Simulation summary

## orthorhombic Mo₂C [Pbcn, no. 60], Hf diffusing by the vacancy mechanism, Mo-site substitution plus Mo vacancy, a < c < b cell convention
PBEsol on r²SCAN geometries results
remark: not checked against measurements
solute-vacancy binding energy (positive if they attract): 0.04 eV

## hexagonal Ta₂AlC [P6₃/mmc, no. 194], Zn diffusing by the vacancy mechanism, on the Al sublattice, in a pair with one Al vacancy
RPBE on r²SCAN geometries results
remark: not checked against measurements
solute-vacancy binding energy (positive if they attract): -0.05 eV